Compound	Case	Method	Remark	Log10 of the reaction probability per collision from the gas (300 °C, if the layer doesn't block it)
surface reaction MoO2Cl2_ads → MoO2Cl_ads + Cl_ads on Mo(110) with 7.1 × 10¹⁴ cm⁻² of preadsorbed CO	slab cell with a surface area of 1.12 nm²	harmonic transition-state theory on r2SCAN+rVV10//rev-vdW-DF2	the same calculation in rev-vdW-DF2 missed its lab check on clean surfaces' barriers; may be too fast, as any rise to the separated fragments isn't counted	0.0
reaction IrCp(CO)2* → Ir(cyclo[CCHCHCHCH])(CO)2* + H* on Ir(111) precovered with 3.7 NH per nm²	slab cell with a surface area of 1.61 nm²	harmonic transition-state theory on rev-vdW-DF2	this method missed its lab check on clean surfaces' barriers; the layer has a lower arrangement that the search missed; the layer rearranges into a higher form than its reference, and a lower one may exist; the search may have missed a lower arrangement of the layer; may be too fast, as any rise to the separated fragments isn't counted	0.0
the reaction HCHO* → CH2* + O* on Ru(0001) precovered with 1.3 cod per nm²	1.59 nm² cell, cod: 1,5-cyclooctadiene	harmonic transition-state theory on r2SCAN+rVV10//rev-vdW-DF2	the same calculation in rev-vdW-DF2 missed its lab check on clean surfaces' barriers; any barrier to entering the layer is left out	0.0
Ti(CH3)Cl3* dissociation to Ti(CH3)Cl2* and Cl* on CH3-precovered (8.8 nm⁻²), Si-terminated C54-TiSi2(111)	slab cell with a surface area of 1.36 nm²	harmonic transition-state theory on r2SCAN+rVV10//rev-vdW-DF2	the same calculation in rev-vdW-DF2 missed its lab check on clean surfaces' barriers; the barrier may be too high, as the path starts above the reactants' lowest state; the surface itself rearranges; the layer rearranges into a higher form than its reference, and a lower one may exist; may include a further rebuilding of the surface; may be too fast, as any rise to the separated fragments isn't counted	-19.2
reaction AlH3(N(CH3)3)* → AlH2(N(CH3)3)* + H* on Al-terminated γ-TiAl(110) precovered with 8.8 Cl per nm²	slab cell with a surface area of 1.37 nm²	harmonic transition-state theory on RPBE//rev-vdW-DF2	the layer has a lower arrangement that the search missed; the surface itself rearranges; counts from the reactant's rearranged layer; the search may have missed a lower arrangement of the layer; may include a further rebuilding of the surface; the layer is metastable; no saddle, as the path falls straight to the products; may be too fast, as any rise to the separated fragments isn't counted	-4.7
the reaction SiHCl3* → SiCl3* + H* on Ni-terminated δ-Ni2Si(100) (axes b < a < c) precovered with 5.7 Cl per nm²	1.05 nm² cell	harmonic transition-state theory on RPBE//rev-vdW-DF2	may be too fast, as any rise to the separated fragments isn't counted	-9.9
surface reaction H2O2_ads → OOH_ads + H_ads on Rh(111) with 3.0 × 10¹⁴ cm⁻² of preadsorbed CH2CHCH2	slab cell with a surface area of 1.01 nm²	harmonic transition-state theory on r2SCAN+rVV10//rev-vdW-DF2	the same calculation in rev-vdW-DF2 missed its lab check on clean surfaces' barriers; any barrier to entering the layer is left out; the slab's lower magnetic state isn't used; may be too fast, as any rise to the separated fragments isn't counted; a reactant or product has no intact minimum	-0.3
the reaction SiH3N(CH3)2* → N(CH3)2* + SiH3* on Si-terminated PtSi(011) (axes b < a < c) precovered with 3.8 PF3 per nm²	1.58 nm² cell	harmonic transition-state theory on r2SCAN+rVV10//rev-vdW-DF2	the same calculation in rev-vdW-DF2 missed its lab check on clean surfaces' barriers; the barrier may be far too high, as the path may not begin at the reactant's lowest pose; counts from the reactant's rearranged layer; the top may be too high, as its layer is in a higher form than the reactant's; any barrier to entering the layer is left out; may be too fast, as any rise to the separated fragments isn't counted	-1.8